DFT results

Task: estimate the BEEF-vdW result for Au5In [R32].
Answer: theoretical VBM–CBM gap 0.00 eV

Q: What does DFT-PBEsol give for triclinic calcium pyroantimonate [#2]?
A: The formation energy from the elements is -2.04 eV/atom.

Task: estimate the optB88-vdW result for orthorhombic ordered Cd0.5Mg0.5S [#31] (-2.4% uniaxial strain along [001]).
Answer: V/N 24.1 A^3/atom

Task: estimate the rev-vdW-DF2 result for Ca3SeTe2 [Immm].
Answer: formation energy from the elements -1.85 eV/atom

Q: What does DFT-r2SCAN give for monoclinic KInSTe [#9] (on the lattice of AgInSTe) (remark: without LO-TO splitting)?
A: The top zone-centre optical mode is 355 cm^-1.

Q: What does PBEsol+SOC give for Mg3NiO4 [Pm-3m]?
A: The magnetic moment per atom is 0.00 μ_B/atom.

Q: What does DFT-HSE06 give for Ru3Rh2Ag [P3m1] (remark: doubtful: it includes the strain energy of another functional's geometry)?
A: The formation energy from the elements is 0.20 eV/atom.

Q: What does r2SCAN+rVV10 give for beta-hafnium molybdate (+2% biaxial strain in the (001) plane)?
A: The V/N is 13.1 A^3/atom.

Task: estimate the DFT-r2SCAN result for rhombohedral MgCd3SeTe3 [#160] (remark: without LO-TO splitting).
Answer: top zone-centre optical mode 256 cm^-1

Q: What does MACE-MPA-0 (machine-learned potential) give for MnCu8 [I4/mmm] (remark: not the ground state)?
A: The V/N is 12.3 A^3/atom.

Q: What does vdW-DF3-opt1 give for monoclinic indium(I) selenide [#12]?
A: The density of states within about 0.2 eV of the Fermi energy is 0.218 states/eV per atom.

Task: estimate the DFT-PBEsol result for Mg2HgZn3Se6 [P3m1].
Answer: θ_D from elastic constants 223.3 K

Task: estimate the DFT-PBEsol result for Sr3Ca5As4 [C2] (+1.12% shear strain between [010] and [001]).
Answer: lowest zone-centre optic mode frequency (negative when imaginary) 24.63 cm^-1

Q: What does rMS-RPBEl give for Sc4Ru3In [P4/mmm]?
A: The density of states within about 0.2 eV of the Fermi energy is 0.544 states/eV per atom.

Task: estimate the PET-OMAD-S (machine-learned potential) result for rutile tin dioxide [#136] (-4.5% uniaxial strain along [110]).
Answer: Tr(κ_L)/3 at 300 K 27.98 W m⁻¹ K⁻¹, κ_ph(300 K) perpendicular to the c axis 24.66 W m⁻¹ K⁻¹, κ_L,c(300 K) 34.61 W m⁻¹ K⁻¹ and directionally averaged lattice thermal conductivity at 300 K without isotope scattering 29.04 W m⁻¹ K⁻¹
Experimentally, unstrained SnO2 (P42/mnm) has a thermal conductivity of 0.302 W/(cm K), or 30.2 W/(m K) (ceramic, 310.5 K, 98 wt% SnO2, bulk density 6.56 g/cm3). Experimentally, unstrained SnO2 (rutile, P42/mnm) has a thermal conductivity of 55 W/(m K) (in the basal plane). Experimentally, unstrained SnO2 (tetragonal, P42/mnm) has a thermal conductivity of 51.4 W/(m K) (single crystal, along c, 298 K, laser flash).

Task: estimate the DFT-r2SCAN result for orthorhombic Rb2K3NaO2Te [#25].
Answer: formation energy from the elements -1.16 eV/atom